DFT results

Crystal & Space group & Case & Functional & Result & experiment \\
\hline
Al$_{2}$B$_{4}$SbAs$_{5}$ & Cm & - & SevenNet-l3i5 (machine-learned potential) & B$_{0}$ 77 GPa & - \\
V5Al4 & I4/mmm & - & optB88-vdW & density of states within about 0.2 eV of the Fermi energy 0.585 states/eV per atom & - \\
intermetallic Ti$_{3}$Mo$_{2}$Cu & P4/mmm & - & rev-vdW-DF2 & atomic volume 15.3 A^3/atom & - \\
NbHf$_{3}$C$_{2}$N$_{2}$ & R3m & - & AM05 & calculated energy band gap 0.00 eV & - \\
Bi$_{3}$Ca$_{4}$SbO$_{14}$ & C2/m & - & PBEsol & ΔE$_{f}$ -1.90 eV/atom & - \\
intermetallic CdZn$_{5}$ & P-62m & - & BEEF-vdW & density of states within about 0.2 eV of the Fermi energy 0.363 states/eV per atom & - \\
lithium molybdenum sulfide (Li$_{2}$MoS$_{4}$) & I-42m & - & rev-vdW-DF2 & electron effective mass 0.70 m0 & - \\
tin telluride (SnTe) & Pnma & -0.5% uniaxial strain along [010] & HSE06 & calculated energy band gap 0.52 eV & unstrained SnTe (phase not stated): band gap 0.3 eV (4 K, approximate) \\
ZrHfSi$_{2}$C$_{4}$ & P3m1 & +1.5% biaxial strain in the (0001) plane & r2SCAN & lattice strain perpendicular to the (0001) planes -0.891 % & - \\
BAl$_{3}$As$_{2}$P$_{2}$ & Pm & - & PBEsol & polycrystalline shear wave velocity 3.944 km/s; Debye temperature derived from elastic moduli 488.3 K & - \\
intermetallic Mo$_{4}$Rh$_{8}$Co$_{3}$Ir & Cm & - & HSE06 & density of states within about 0.4 eV of the Fermi energy 0.423 states/eV per atom; spin polarization P close to the Fermi level 12.25 %; maximum local spin moment 2.234 μB & - \\
C$_{5}$H$_{3}$I$_{2}$N & Fmm2 & at 1 GPa & LDA & calculated direct gap E$_{g}$,dir 3.107 eV & - \\
hafnium niobium palladium silicide (HfNb$_{2}$Pd$_{15}$Si$_{3}$) & Cmmm & - & PBEsol & calculated energy band gap 0.00 eV & - \\
sodium barium vanadium fluoride (NaBaVF$_{6}$) & P312 & +0.5% biaxial strain in the (0001) plane & HSE06 & lattice parameter a 5.667 Å; c-axis lattice parameter 5.386 Å; crystal density 3.606 g/cm³; average nearest-neighbor distance 2.063 Å; shortest F–neighbor distance in the first coordination shell 1.951 Å; longest F–X distance (X = first-shell neighbor) 1.951 Å & - \\
C$_{18}$H$_{22}$Al$_{2}$O$_{4}$Se$_{2}$ & P-1 & at 2 GPa & HSE06+D3 & calculated energy band gap 4.57 eV & - \\
GaZn$_{2}$AgS$_{2}$Se$_{2}$ & Cm & - & SevenNet-0+D3(BJ) (machine-learned potential) & Voigt–Reuss–Hill shear modulus 16.90 GPa; VRH-averaged elastic modulus E 46.50 GPa; Hill-averaged Poisson ratio 0.376; polycrystalline longitudinal sound velocity 4.125 km/s; polycrystalline shear wave velocity 1.842 km/s; Debye temperature derived from elastic moduli 220.5 K & - \\